[ωB97X-D3(BJ)] the product complex of the gas-phase protolysis Mo(N(CH3)2)4 + HCl → Mo(N(CH3)2)3Cl + HN(CH3)2, singlet: H–N separation for the bond created by the reaction = 1.02 Å, Mayer bond order of the H–N bond formed in the reaction = 0.93
[ωB97X-D3(BJ)] reactant complex of the gas-phase reaction Si(CH3)2(N(CH3)2)2 + SiH3OH → Si(CH3)2(OSiH3)(N(CH3)2) + HN(CH3)2, singlet; second reactant: a molecular model of a lone silanol, in its smallest model; surface modeled: silica: H–N separation for the bond created by the reaction = 1.77 Å, Mayer bond order of the H–N bond formed in the reaction = 0.09
[ωB97X-D3(BJ)] the gas-phase addition Ta((CH3)3CN)(N(CH3)2)3 + N2H4 → Ta((CH3)3CNH)(N(CH3)2)3(NH2NH): H–N distance in the product (broken bond) = 2.35 Å, product Mayer bond order for the broken hydrogen–nitrogen bond = 0.00, distance between the newly bonded Ta and N atoms in the product = 2.09 Å, Mayer bond index for the Ta-N bond formed in the product = 1.35, distance between the newly bonded H and N atoms in the product = 1.01 Å, Mayer bond index for the H-N bond formed in the product = 0.93
[ωB97X-D3(BJ)] gas-phase addition pathway from OsO₄ + NH₃ to OsO₃(NH₂)(OH): H–N distance in the product (broken bond) = 3.17 Å, product Mayer bond order for the broken hydrogen–nitrogen bond = 0.00, distance between the newly bonded Os and N atoms in the product = 1.92 Å, Mayer bond index for the Os-N bond formed in the product = 1.13, distance between the newly bonded H and O atoms in the product = 0.97 Å, Mayer bond index for the H-O bond formed in the product = 0.95
[ωB97X-D3(BJ)] the reactant complex of the gas-phase reaction Hf(N(CH3)2)3Cp + SiH3OH → Hf(N(CH3)2)2(OSiH3)Cp + HN(CH3)2, singlet; second reactant: a molecular model of a lone silanol, in its smallest model; surface modeled: silica: H–N separation for the bond created by the reaction = 3.08 Å, Mayer bond order of the H–N bond formed in the reaction = 0.00
[ωB97X-D3(BJ)] the reactant complex of the gas-phase reaction Hf(N(CH3)2)3Cp + Si(NH2)4 → Hf(NHSi(NH2)3)(N(CH3)2)2Cp + HN(CH3)2, singlet; second reactant: a molecular model of an amino group; surface modeled: silicon nitride: H–N separation for the bond created by the reaction = 2.66 Å, Mayer bond order of the H–N bond formed in the reaction = 0.00
[ωB97X-D3(BJ)] TS for the gas-phase reaction of C₆H₅NH₂ with cyclo[OSiH₂OSiH₂OSiH₂OSiH₂] to give C₆H₅NHSiH₂OSiH₂OSiH₂OSiH₂OH, singlet path; second reactant: a molecular model of a siloxane ring of four Si; surface modeled: silica: H···N separation in the bond undergoing cleavage = 1.08 Å, order of the breaking hydrogen-nitrogen bond from Mayer analysis = 0.77, Si···O separation in the bond undergoing cleavage = 2.36 Å, order of the breaking silicon-oxygen bond from Mayer analysis = 0.25, H···O separation in the nascent bond = 1.54 Å, Mayer's bond order for the nascent hydrogen-oxygen bond = 0.19
[ωB97X-D3(BJ)] reactant complex of the gas-phase reaction Ru(chd)(CO)2 + Si(NH2)4 → RuH(NHSi(NH2)3)(chd)(CO)2, singlet; second reactant: a molecular model of an amino group; surface modeled: silicon nitride; chd: 1,3-cyclohexadiene: H-N bond length (bond that breaks during the reaction) = 1.01 Å, Mayer bond order (MBO) of the H–N bond cleaved during the reaction = 0.92, Ru–H separation for the bond created by the reaction = 2.71 Å, Mayer bond order of the Ru–H bond formed in the reaction = 0.04, Ru–N separation for the bond created by the reaction = 2.26 Å, Mayer bond order of the Ru–N bond formed in the reaction = 0.37
[ωB97X-D3(BJ)] gas-phase reaction Hf(CH3O)3Cp + cyclo[NHSiH2NHSiH2] → Hf(cyclo[NSiH2NHSiH2])(CH3O)3 + CpH, second reactant: a molecular model of a silazane ring of two Si; surface modeled: silicon nitride (remark: a structure keeps a stray imaginary mode): length of the reacting H–N bond in the second reactant = 1.00 Å, second-reactant Mayer bond order for the H–N bond that undergoes reaction = 0.96
[ωB97X-D3(BJ)] transition state of the gas-phase reaction Si(CH3)3(NHSi(CH3)3) + C6H5OH → Si(CH3)3(OC6H5) + Si(CH3)3(NH2), singlet path; second reactant: a molecular model of a phenolic hydroxyl; surface modeled: an oxidised carbon mask, or a resist: H···N separation in the nascent bond = 1.06 Å, Mayer's bond order for the nascent hydrogen-nitrogen bond = 0.79
[ωB97X-D3(BJ)] the reactant complex of the gas-phase reaction HN(CH3)2 + Si(NH2)(OSiH3)3 → NH3 + Si(OSiH3)3(N(CH3)2), singlet; second reactant: a molecular model of an amino group on oxide; surface modeled: silicon oxynitride: H-N bond length (bond that breaks during the reaction) = 1.01 Å, Mayer bond order (MBO) of the H–N bond cleaved during the reaction = 0.95, Si-N bond length (bond that breaks during the reaction) = 1.71 Å, Mayer bond order (MBO) of the Si–N bond cleaved during the reaction = 1.29, H–N separation for the bond created by the reaction = 2.42 Å, Mayer bond order of the H–N bond formed in the reaction = 0.00
[ωB97X-D3(BJ)] gas-phase reaction Ru(cyclo[CHCHCHCHN])(EtCp) + Si(OH)4 → Ru(OSi(OH)3)(EtCp) + cyclo[CHCHCHCHNH], second reactant: a molecular model of a silanol, in a model with no Si-H; surface modeled: silica: length of the new hydrogen–nitrogen bond in the second reaction product = 1.00 Å, MBO of the newly formed H–N bond in product 2 = 0.99
[ωB97X-D3(BJ)] intermediate of the gas-phase reaction HN(CH3)2 + Si(OH)(OSiH3)3 → H2O + Si(OSiH3)3(N(CH3)2), singlet, whose only reacting bonds are the old H-N and the new Si-N; second reactant: a molecular model of a lone silanol; surface modeled: silica: H-N bond length (bond that breaks during the reaction) = 1.06 Å, Mayer bond order (MBO) of the H–N bond cleaved during the reaction = 0.79, Si-O bond length (bond that breaks during the reaction) = 2.65 Å, Mayer bond order (MBO) of the Si–O bond cleaved during the reaction = 0.06, H–O separation for the bond created by the reaction = 1.62 Å, Mayer bond order of the H–O bond formed in the reaction = 0.20
[ωB97X-V] the transition state of the gas-phase reaction MoOCl4 + Si(NH2)(OSiH3)3 → Mo(NHSi(OSiH3)3)(OH)Cl4, singlet path; second reactant: a molecular model of an amino group on oxide; surface modeled: silicon oxynitride: H···N separation in the bond undergoing cleavage = 1.51 Å, order of the breaking hydrogen-nitrogen bond from Mayer analysis = 0.19, Mo···N separation in the nascent bond = 2.14 Å, Mayer's bond order for the nascent molybdenum-nitrogen bond = 0.75, H···O separation in the nascent bond = 1.08 Å, Mayer's bond order for the nascent hydrogen-oxygen bond = 0.66
[ωB97X-D3(BJ)] transition state for gas-phase addition of N₂H₄ to MoO₂Cl₂ to form MoO(NH₂NH)(OH)Cl₂, on the singlet surface: H···N separation in the bond undergoing cleavage = 1.32 Å, order of the breaking hydrogen-nitrogen bond from Mayer analysis = 0.37, Mo···N separation in the nascent bond = 2.15 Å, Mayer's bond order for the nascent molybdenum-nitrogen bond = 0.98, H···O separation in the nascent bond = 1.17 Å, Mayer's bond order for the nascent hydrogen-oxygen bond = 0.54
[ωB97X-D3(BJ)] transition state of the gas-phase reaction Ti(N(CH3)2)4 + Si(NH2)4 → Ti(NHSi(NH2)3)(N(CH3)2)3 + HN(CH3)2, singlet path; second reactant: a molecular model of an amino group; surface modeled: silicon nitride (remark: another of the model's groups binds in the highest saddle, which may lie too low): H···N separation in the nascent bond = 1.36 Å, Mayer's bond order for the nascent hydrogen-nitrogen bond = 0.37